First-principles data

According to LAK on r²SCAN geometries, an O atom (bonded to 1 In and 2 Ga; 3.08 Å from the defect) at an O vacancy holding two H (charge 0; as two H on metals; the missing O was bonded to 1 In, 2 Ga and 1 Zn; nearest metals Zn at 1.9 Å, Ga at 2.0 Å, In at 2.2 Å, Ga at 3.0 Å and Ga at 3.2 Å) in non-crystalline In–Ga–Zn oxide with [In]:[Ga]:[Zn] = 1:2:1 (remark: such values missed their lab check; a learned potential made the glass; includes a lasting rearrangement of the glass) has a ¹⁷O C_Q of 5.38 MHz. According to r2SCAN, an O atom (bonded to 2 In and 1 Ga; 3.39 Å from the defect) at interstitial H (charge -1; as a hydroxyl; nearest metals Ga at 2.4 Å, Zn at 2.6 Å, Ga at 2.6 Å, Ga at 2.6 Å and In at 2.9 Å) in non-crystalline In–Ga–Zn oxide with [In]:[Ga]:[Zn] = 2:1:1 (remark: such values missed their lab check; a learned potential made the glass; the structure isn't a minimum in HSE06; metals trap two of the electrons, and in HSE06 such forms are almost never as stable as charge +1; includes a lasting rearrangement of the glass) has a ¹⁷O C_Q of 4.46 MHz and a ηQ of 0.28. At the LAK on r²SCAN geometries level, an O atom (bonded to 2 In and 1 Ga; 3.45 Å from the defect) at an O vacancy holding one H (charge -1; as H on metal; the missing O was bonded to 2 In and 1 Zn; nearest metals In at 1.9 Å, Zn at 2.2 Å, In at 2.2 Å, Ga at 3.3 Å and Ga at 3.6 Å) in a-InGaZnO₄ (remark: such values missed their lab check; a learned potential made the glass; it may ionize in a larger cell; metals trap two of the electrons, and in HSE06 such forms are almost never as stable as charge +1; includes a lasting rearrangement of the glass) shows a ¹⁷O C_Q of 4.93 MHz. At the HSE06 on r²SCAN geometries level, an O atom (bonded to 2 In and 1 Zn at 1.92 to 2.10 Å) in amorphous In-Ga-Zn oxide (In:Ga:Zn = 3:1:1) (defect-free, quenched sample 4) (remark: such values missed their lab check; a learned potential made the glass) shows a ¹⁷O C_Q of 4.68 MHz. At the r2SCAN level, an O atom (bonded to 1 In, 1 Ga and 2 Zn at 1.90 to 2.26 Å) in amorphous In-Ga-Zn oxide (In:Ga:Zn = 1:1:4) (defect-free, quenched sample 2) (remark: such values missed their lab check; a learned potential made the glass) shows a ¹⁷O C_Q of -3.37 MHz and a ηQ of 0.57. At the r2SCAN level, an O atom (bonded to 3 In; 3.74 Å from the defect) at interstitial H (charge -1; as a hydroxyl; nearest metals In at 2.3 Å, Zn at 2.4 Å, In at 2.5 Å, Zn at 2.5 Å and In at 2.7 Å) in amorphous In-Ga-Zn oxide (In:Ga:Zn = 4:1:1) (remark: such values missed their lab check; a learned potential made the glass; it may ionize in a larger cell; metals trap two of the electrons, and in HSE06 such forms are almost never as stable as charge +1) shows a ¹⁷O C_Q of 2.77 MHz and a ηQ of 0.35. According to LAK on r²SCAN geometries, an O atom (bonded to 2 In and 1 Ga; 2.66 Å from the defect) at interstitial H (charge -1; as a hydroxyl; nearest metals Zn at 2.4 Å, In at 2.5 Å, In at 2.5 Å, In at 2.6 Å and In at 2.9 Å) in non-crystalline In–Ga–Zn oxide with [In]:[Ga]:[Zn] = 2:3:1 (remark: such values missed their lab check; a learned potential made the glass; metals trap two of the electrons, and in HSE06 such forms are almost never as stable as charge +1; includes a lasting rearrangement of the glass) has a ¹⁷O C_Q of 4.98 MHz. At the r2SCAN level, an O atom (bonded to 1 In and 2 Ga at 1.86 to 2.20 Å) in non-crystalline In–Ga–Zn oxide with [In]:[Ga]:[Zn] = 2:2:1 (defect-free, melt-quenched sample 3) (remark: such values missed their lab check; a learned potential made the glass) shows a ¹⁷O C_Q of 5.78 MHz and a ηQ of 0.78. At the LAK on r²SCAN geometries level, an O atom (bonded to 2 In, 1 Ga and 1 Zn; to 2 In and 1 Ga without the defect; 3.93 Å from the defect) at interstitial H (charge +1; as a hydroxyl; nearest metals Zn at 2.3 Å, Zn at 2.5 Å, Zn at 2.5 Å, In at 2.6 Å and In at 2.7 Å) in non-crystalline In–Ga–Zn oxide with [In]:[Ga]:[Zn] = 3:1:2 (remark: such values missed their lab check; a learned potential made the glass) shows a ¹⁷O C_Q of 3.24 MHz. At the HSE06 on r²SCAN geometries level, an O atom (bonded to 2 In and 1 Zn; 3.32 Å from the defect) at an O vacancy holding one H (charge -1; as H on metal; the missing O was bonded to 3 In; nearest metals In at 2.0 Å, In at 2.0 Å, In at 2.2 Å, In at 3.3 Å and In at 3.8 Å) in non-crystalline In-Zn oxide of metal composition In:Zn = 2:1 (remark: such values missed their lab check; a learned potential made the glass; the structure isn't a minimum in HSE06; it may ionize in a larger cell; metals trap two of the electrons, and in HSE06 such forms are almost never as stable as charge +1; includes a lasting rearrangement of the glass) shows a ¹⁷O C_Q of 4.18 MHz. At the HSE06 on r²SCAN geometries level, an O atom (bonded to 3 In and 1 Ga; 3.94 Å from the defect) at an O vacancy holding one H (charge +1; as H on metal; the missing O was bonded to 3 In and 1 Ga; nearest metals Ga at 2.1 Å, In at 2.2 Å, In at 2.3 Å, In at 2.6 Å and Zn at 3.6 Å) in non-crystalline In–Ga–Zn oxide with [In]:[Ga]:[Zn] = 3:2:1 (remark: such values missed their lab check; a learned potential made the glass) shows a ¹⁷O C_Q of 2.40 MHz. According to HSE06 on r²SCAN geometries, an O atom (bonded to 3 Zn; to 1 Ga and 3 Zn without the defect; 3.35 Å from the defect) at interstitial H (charge +1; as a hydroxyl; nearest metals Ga at 2.3 Å, Zn at 2.4 Å, Ga at 3.3 Å, Zn at 3.3 Å and Zn at 3.4 Å) in non-crystalline In–Ga–Zn oxide with [In]:[Ga]:[Zn] = 1:3:2 (remark: such values missed their lab check; a learned potential made the glass) has a ¹⁷O C_Q of 4.79 MHz. At the r2SCAN level, an O atom (bonded to 2 Ga and 2 Zn; 3.81 Å from the defect) at an O vacancy holding one H (charge -1; as H on metal; the missing O was bonded to 3 Ga; nearest metals Ga at 1.4 Å, Ga at 1.6 Å, Ga at 2.2 Å, Ga at 3.4 Å and Zn at 3.4 Å) in amorphous Ga-Zn oxide (Ga:Zn = 2:1) (remark: such values missed their lab check; a learned potential made the glass; metals trap two of the electrons, and in HSE06 such forms are almost never as stable as charge +1) shows a ¹⁷O C_Q of 3.76 MHz and a ηQ of 0.71. According to HSE06 on r²SCAN geometries, an O atom (neighbours Ga at 1.85 Å (which has 4 O), Ga at 1.92 Å (4 O), Ga at 1.99 Å (4 O); 2.22 Å from the defect) at an O vacancy (charge +2; the missing O was bonded to 4 Ga; nearest metals Ga at 1.9 Å, Ga at 2.1 Å, Ga at 2.2 Å, Ga at 2.4 Å and Ga at 3.6 Å) in non-crystalline Ga-Zn oxide of metal composition Ga:Zn = 5:1 (remark: such values missed their lab check; a learned potential made the glass) has a ¹⁷O C_Q of 6.57 MHz and a ηQ of 0.61. According to r2SCAN, an O atom (bonded to 2 In and 1 Ga; 3.97 Å from the defect) at interstitial H (charge -1; as H on metal; nearest metals In at 1.8 Å, In at 2.1 Å, In at 3.1 Å, In at 3.5 Å and In at 3.7 Å) in non-crystalline In-Ga oxide of metal composition In:Ga = 3:1 (remark: such values missed their lab check; a learned potential made the glass; usually not the lowest form at this charge) has a ¹⁷O C_Q of 6.06 MHz and a ηQ of 0.27. According to HSE06 on r²SCAN geometries, an O atom (bonded to 1 Ga and 2 Zn; 3.17 Å from the defect) at an O vacancy (charge 0; the missing O was bonded to 1 Ga and 2 Zn; nearest metals Ga at 1.4 Å, Zn at 1.6 Å, Zn at 2.2 Å, Ga at 3.1 Å and Ga at 3.5 Å) in non-crystalline Ga-Zn oxide of metal composition Ga:Zn = 1:1 (remark: such values missed their lab check; a learned potential made the glass) has a ¹⁷O C_Q of 4.42 MHz. According to r2SCAN, an O atom (bonded to 2 Ga and 1 Zn; 2.94 Å from the defect) at an O vacancy (charge 0; the missing O was bonded to 1 Ga and 3 Zn; nearest metals Zn at 1.5 Å, Ga at 1.5 Å, Zn at 2.0 Å, Zn at 2.3 Å and Zn at 3.4 Å) in non-crystalline In–Ga–Zn oxide with [In]:[Ga]:[Zn] = 1:3:6 (remark: such values missed their lab check; a learned potential made the glass) has a ¹⁷O C_Q of 5.75 MHz and a ηQ of 0.55. At the HSE06 on r²SCAN geometries level, an O atom (bonded to 1 In and 3 Zn at 1.97 to 2.14 Å) in non-crystalline In–Ga–Zn oxide with [In]:[Ga]:[Zn] = 4:2:3 (defect-free, melt-quenched sample 6) (remark: such values missed their lab check; a learned potential made the glass) shows a ¹⁷O C_Q of 2.61 MHz. According to r2SCAN, an O atom (bonded to 4 In; 3.35 Å from the defect) at an O vacancy (charge 0; the missing O was bonded to 3 In; nearest metals In at 1.7 Å, In at 2.0 Å, In at 2.6 Å, In at 3.8 Å and In at 3.8 Å) in a-In₂O₃ (remark: such values missed their lab check; a learned potential made the glass; it may ionize in a larger cell; the sign means little, as η is near 1) has a ¹⁷O C_Q of -1.57 MHz and a ηQ of 0.91. At the r2SCAN level, an O atom (bonded to 4 In; 2.93 Å from the defect) at interstitial H (charge +1; as a hydroxyl; nearest metals In at 2.5 Å, In at 2.6 Å, In at 2.6 Å, In at 2.9 Å and In at 3.1 Å) in non-crystalline In–Ga–Zn oxide with [In]:[Ga]:[Zn] = 10:1:1 (remark: such values missed their lab check; a learned potential made the glass) shows a ¹⁷O C_Q of 2.09 MHz and a ηQ of 0.88. At the HSE06 on r²SCAN geometries level, an O atom (bonded to 1 In and 3 Zn; 3.12 Å from the defect) at an O vacancy holding one H (charge +1; as H on metal; the missing O was bonded to 1 In and 3 Zn; nearest metals Zn at 1.9 Å, Zn at 1.9 Å, Zn at 2.5 Å, In at 2.7 Å and In at 3.3 Å) in non-crystalline In-Zn oxide of metal composition In:Zn = 1:3 (remark: such values missed their lab check; a learned potential made the glass; the structure isn't a minimum in HSE06) shows a ¹⁷O C_Q of 1.85 MHz. At the r2SCAN level, an O atom (bonded to 3 In and 1 Zn; 3.36 Å from the defect) at an O vacancy holding one H (charge +1; as H on metal; the missing O was bonded to 4 In; nearest metals In at 2.1 Å, In at 2.2 Å, In at 2.2 Å, In at 2.4 Å and Zn at 3.5 Å) in non-crystalline In-Zn oxide of metal composition In:Zn = 1:1 (remark: such values missed their lab check; a learned potential made the glass) shows a ¹⁷O C_Q of -3.81 MHz and a ηQ of 0.62.